Calculated properties

crystal, space group, theory, remark, heat of formation [eV per atom], measured
orthorhombic Ga2SSe2, Imm2, vdW-DF3-opt1, doubtful: it includes the strain energy of another functional's geometry, -0.61, -
cubic Zr-Au-Cu compound ZrAuCu4, F-43m, r2SCAN-L, doubtful: it includes the strain energy of another functional's geometry, -0.25, -
tetragonal RbCaH2F, P4/mmm, PET-MAD-S 1.6 (machine-learned potential), -, -1.57, -
orthorhombic francium zinc telluride (Fr2ZnTe2), Ibam, DFT (PBEsol), -, -0.82, -
hexagonal Y-Rh-In-Al compound Y3RhIn2Al3, P-62m, SevenNet-l3i5 (machine-learned potential), -, -0.67, -
monoclinic Ag2CO3, -, hybrid DFT (HSE06), doubtful: it includes the strain energy of another functional's geometry, -0.81, "formation enthalpy = -505.8 kJ/mol, or -0.8737 eV/atom (298 K)"
orthorhombic Zr-Pd-Au-Al compound Zr3PdAu5Al3, Imm2, DFT (r2SCAN), -, -0.64, -
SiGe9, Cm, DFT (PBEsol), -, 0.00, -
tetragonal Ir-Cu compound IrCu3, I4/mmm, LDA+SOC, doubtful: it includes the strain energy of another functional's geometry, 0.15, -
monoclinic As3PTe6, Pm, BEEF-vdW, -, 0.06, -
tetragonal palladium chloride (PdCl4), I4_1md, r2SCAN+SOC, -, -0.40, -
trigonal yttrium scandium nitride (YSc5N6), P-3m1, hybrid DFT (HSE06), -, -2.02, -
MgAl2F8, C2/m, HSE06+D3(BJ), -, -3.60, -
orthorhombic calcium gallium oxide (Ca2Ga2O5), Ima2, DFT (PBEsol), -, -2.47, -
monoclinic magnesium vanadium oxide (Mg2VO4), C2/m, DFT (PBEsol), -, -2.49, -
rhombohedral SnGeSTe, R3m, DFT (r2SCAN), -, -0.20, -